Q: What does r2SCAN+rVV10 give for GaCuGeTe4 (I-4, no. 82)?
A: The D_calc is 5.85 g/cc, the formation energy ΔEcp relative to the most competing phases is -5 meV/atom and the atomization energy per atom is 3.22 eV/atom.

Q: What does r2SCAN+U give for RaMn2O9P2 (C2, no. 5)?
A: The D_calc is 4.67 g/cc and the formation energy ΔEcp relative to the most competing phases is 26 meV/atom.

Task: estimate the r²SCAN result for Ta2Ca4O9 (P-3c1, no. 165).
Answer: D_calc 5.49 g/cc, formation energy ΔEcp relative to the most competing phases 16 meV/atom and atomization energy per atom 6.63 eV/atom

Q: What does r²SCAN give for Pd4LaSb2 (P42/mnm, no. 136)?
A: The D_calc is 9.59 g/cc, the formation energy ΔEcp relative to the most competing phases is 24 meV/atom, the atomization energy per atom is 4.41 eV/atom and the electronic DOS g(EF) is 0.51 per eV per atom.

Q: What does r²SCAN give for Fe2Ge (P-62m, no. 189)?
A: The D_calc is 8.17 g/cc, the formation energy ΔEcp relative to the most competing phases is 107 meV/atom, the atomization energy per atom is 4.36 eV/atom and the electronic DOS g(EF) is 0.40 per eV per atom.

Q: What does r²SCAN give for DyNaO2 (I41/amd, no. 141)?
A: The D_calc is 6.69 g/cc and the formation energy ΔEcp relative to the most competing phases is -120 meV/atom.

Task: estimate the r²SCAN result for SnSi3O8 (P3221).
Answer: D_calc 3.32 g/cc, formation energy ΔEcp relative to the most competing phases 116 meV/atom and atomization energy per atom 5.95 eV/atom

Task: estimate the r²SCAN result for TaAgCa2O6 (P21/m, no. 11).
Answer: D_calc 5.99 g/cc, formation energy ΔEcp relative to the most competing phases 62 meV/atom and atomization energy per atom 5.68 eV/atom

Q: What does r2SCAN+U give for Pt3MgO6 (Cmmm, no. 65)?
A: The D_calc is 10.46 g/cc and the formation energy ΔEcp relative to the most competing phases is -42 meV/atom.

Task: estimate the r²SCAN result for Mo2Pu2C3 (C2/m, no. 12).
Answer: D_calc 11.44 g/cc, formation energy ΔEcp relative to the most competing phases -37 meV/atom, atomization energy per atom 6.08 eV/atom and electronic DOS g(EF) 0.50 per eV per atom

Measurements on Cu2CdGeS4 (orthorhombic, Pmn21) find a density of 4.6 g/cm³ (from X-ray cell).
Task: estimate the r²SCAN result for Cu2CdGeS4 (I-42m).
Answer: D_calc 4.62 g/cc, formation energy ΔEcp relative to the most competing phases -5 meV/atom and atomization energy per atom 3.59 eV/atom

Task: estimate the r²SCAN result for ZnCuAgSiTe4 (I-4, no. 82).
Answer: D_calc 5.70 g/cc, formation energy ΔEcp relative to the most competing phases 26 meV/atom and atomization energy per atom 2.96 eV/atom

Q: What does r2SCAN+rVV10 give for Rh5Sc (Cmmm, no. 65)?
A: The D_calc is 10.80 g/cc, the formation energy ΔEcp relative to the most competing phases is 60 meV/atom, the atomization energy per atom is 5.95 eV/atom and the electronic DOS g(EF) is 1.09 per eV per atom.

Q: What does r²SCAN give for ScNiIrSi3 (I4/mmm)?
A: The D_calc is 6.82 g/cc, the formation energy ΔEcp relative to the most competing phases is 117 meV/atom, the atomization energy per atom is 5.67 eV/atom and the electronic DOS g(EF) is 0.46 per eV per atom.

Task: estimate the r2SCAN+rVV10 result for InCdSbTe (Pmn21, no. 31).
Answer: D_calc 5.71 g/cc, formation energy ΔEcp relative to the most competing phases 15 meV/atom and atomization energy per atom 2.66 eV/atom

Task: estimate the r²SCAN result for Ca2CuFeO3Se (P4/nmm).
Answer: D_calc 4.81 g/cc, formation energy ΔEcp relative to the most competing phases 11 meV/atom and atomization energy per atom 5.05 eV/atom

Task: estimate the r²SCAN result for Ca2AuIn (Fm-3m).
Answer: D_calc 6.32 g/cc, formation energy ΔEcp relative to the most competing phases 84 meV/atom, atomization energy per atom 3.13 eV/atom and electronic DOS g(EF) 0.53 per eV per atom

Task: estimate the r2SCAN+rVV10 result for Gd4Te7 (P-4m2, no. 115).
Answer: D_calc 7.51 g/cc, formation energy ΔEcp relative to the most competing phases 22 meV/atom, atomization energy per atom 4.64 eV/atom and electronic DOS g(EF) 0.13 per eV per atom

Q: What does r²SCAN give for Ti5GaSb3 (P63/mcm)?
A: The D_calc is 6.98 g/cc, the formation energy ΔEcp relative to the most competing phases is -36 meV/atom, the atomization energy per atom is 4.39 eV/atom and the electronic DOS g(EF) is 0.53 per eV per atom.

Q: What does r²SCAN give for Ca3Si9B36C (R3m, no. 160)?
A: The D_calc is 2.61 g/cc, the formation energy ΔEcp relative to the most competing phases is -30 meV/atom and the atomization energy per atom is 5.96 eV/atom.

Task: estimate the r²SCAN result for Ti5NbMn4 (P4/mmm).
Answer: D_calc 6.36 g/cc, formation energy ΔEcp relative to the most competing phases 19 meV/atom, atomization energy per atom 4.36 eV/atom and electronic DOS g(EF) 0.86 per eV per atom

Task: estimate the r2SCAN+rVV10 result for MgGe2Sb2 (Cmcm, no. 63).
Answer: D_calc 5.58 g/cc, formation energy ΔEcp relative to the most competing phases 192 meV/atom, atomization energy per atom 3.08 eV/atom and electronic DOS g(EF) 0.21 per eV per atom

Task: estimate the r²SCAN result for HfNiAu (Pnma).
Answer: D_calc 14.81 g/cc, formation energy ΔEcp relative to the most competing phases 85 meV/atom, atomization energy per atom 5.30 eV/atom and electronic DOS g(EF) 0.49 per eV per atom

Task: estimate the r²SCAN result for AlHgSr (Imm2, no. 44).
Answer: D_calc 6.65 g/cc, formation energy ΔEcp relative to the most competing phases -14 meV/atom, atomization energy per atom 2.41 eV/atom and electronic DOS g(EF) 0.41 per eV per atom

Task: estimate the r2SCAN+D4 result for NeP2 (P-3m1).
Answer: D_calc 1.99 g/cc and formation energy ΔEcp relative to the most competing phases 65 meV/atom

Q: What does r²SCAN give for ZnCu2SiTeS3 (Cm, no. 8)?
A: The D_calc is 4.65 g/cc, the formation energy ΔEcp relative to the most competing phases is 50 meV/atom and the atomization energy per atom is 3.65 eV/atom.

Task: estimate the r²SCAN result for Li8PbO6 (R-3).
Answer: D_calc 4.33 g/cc, formation energy ΔEcp relative to the most competing phases -7 meV/atom and atomization energy per atom 4.01 eV/atom

Q: What does r²SCAN give for Hf2La2O5S2 (I4/mmm, no. 139)?
A: The D_calc is 6.62 g/cc, the formation energy ΔEcp relative to the most competing phases is -11 meV/atom and the atomization energy per atom is 7.15 eV/atom.

Task: estimate the r2SCAN+rVV10 result for Ga4GeSb2Se (I-42m).
Answer: D_calc 5.39 g/cc, formation energy ΔEcp relative to the most competing phases 27 meV/atom and atomization energy per atom 3.31 eV/atom

Task: estimate the rev-vdW-DF2 result for AlYCO (P63mc, no. 186).
Answer: D_calc 4.46 g/cc and formation energy ΔEcp relative to the most competing phases 25 meV/atom

Task: estimate the r²SCAN result for Sr2Mg3H10 (C2/m).
Answer: D_calc 2.50 g/cc, formation energy ΔEcp relative to the most competing phases 1 meV/atom and atomization energy per atom 2.58 eV/atom

Task: estimate the r2SCAN+U result for Ti2Si2O7 (C2/m, no. 12).
Answer: D_calc 3.60 g/cc and formation energy ΔEcp relative to the most competing phases 3 meV/atom